Crystal & Space group & System & Functional & Remark & Result & measured \\
\hline
BaPdLiGa & R3m & - & HSE06 & - & elastic Debye temperature 177.2 K & - \\
Ga$_2$Al$_2$N$_3$As & P3m1, No. 156 & - & PET-MAD-S 1.6 (machine-learned potential) & - & lowest optical phonon at the zone centre (negative if imaginary) 80.68 cm⁻¹ & - \\
Al$_4$NP$_2$As & R3m, No. 160 & - & PET-OMat-S (machine-learned potential) & - & lowest optical phonon at the zone centre (negative if imaginary) 68.63 cm⁻¹ & - \\
Ba$_3$PtO$_4$ & I4/mmm, No. 139 & - & PBEsol & - & volume 17.8 Å³/atom & - \\
SmRh$_3$C & Pm$\bar{3}$m, No. 221 & - & PBEsol+U & - & calculated band gap 0.00 eV & - \\
rhombohedral barium titanate & - & -1.6% equibiaxial strain in (11$\bar{2}$0) & PBEsol & - & static dielectric constant 272.5 & unstrained BaTiO3 (trigonal perovskite, R3m): static permittivity 500 (173 to 203 K, approximate, below 100 MHz) \\
Cu$_3$SbTe$_4$ & I$\bar{4}$2m, No. 121 & - & r2SCAN & - & formation energy -0.09 eV/atom & - \\
barium oxide & F$\bar{4}$3m, No. 216 & - & rigid-ion Morse (force field) & - & volume 28.6 Å³/atom & - \\
PdSnF$_6$ & R$\bar{3}$m, No. 166 & - & LDA & - & electron effective mass 0.43 m_e & - \\
RbLi2YCl6 & R-3 & at 6 GPa & HSE06+BSE & - & binding energy of the lowest direct exciton 1.587 eV; energy of the lowest bright exciton 5.349 eV; refractive index at 589 nm with excitons 1.846 & - \\
ZnCd$_3$Sb$_4$P$_4$ & P1, No. 1 & - & r2SCAN+SOC & - & volume 25.8 Å³/atom & - \\
YAgSSe & Cmm2, No. 35 & - & PBEsol & without LO-TO splitting & highest zone-center phonon 298 cm-1 & - \\
BiAlS$_3$ & P2$_1$/m, No. 11 & - & PBEsol & without LO-TO splitting & highest zone-center phonon 419 cm-1 & - \\
CSi$_3$ & P$\bar{6}$m2, No. 187 & - & r2SCAN & without LO-TO splitting & highest zone-center phonon 762 cm-1 & - \\
Cu$_3$PSSe$_3$ & Cm, No. 8 & - & evGW@r2SCAN & - & calculated band gap 0.71 eV & - \\
MgGaAlSe$_3$Te & P1, No. 1 & - & PBEsol & - & volume 26.6 Å³/atom & - \\
half-Heusler LuPdBi & F-43m & - & r2SCAN & - & volume 24.1 Å³/atom & - \\
CoIr3Sb4Te4 & R3 & -1.2% biaxial strain in the (0001) plane & r2SCAN & - & energy relative to the unstrained cell 5.045 meV/atom; mean in-plane stress, positive in tension -3.168 GPa & - \\
Sr$_2$HgGe & Fm$\bar{3}$m, No. 225 & - & r2SCAN & - & bulk modulus 38 GPa & - \\
RbLuRuH$_6$ & F$\bar{4}$3m, No. 216 & - & PET-OMAD-S (machine-learned potential) & without LO-TO splitting & highest zone-center phonon 1805 cm-1 & - \\
MgSiO3 & C2/m & - & SCAN+rVV10 & - & calculated smallest direct gap 5.688 eV & MgSiO3 (enstatite, Pbca): band gap 8.8 eV (300 K, normal-incidence specular reflectance) \\
Zr3Ti2Zn & P4/mmm & - & BEEF-vdW & - & density of states within about 0.2 eV of the Fermi level 1.433 states/eV per atom & - \\
Nb$_2$Ru$_2$CN & Imm2, No. 44 & - & HSE06 & doubtful: it includes the strain energy of another functional's geometry & formation energy -0.24 eV/atom & - \\
Cu$_2$ZrSTe$_2$ & C2/m, No. 12 & - & r2SCAN & - & calculated smallest direct gap 0.565 eV & - \\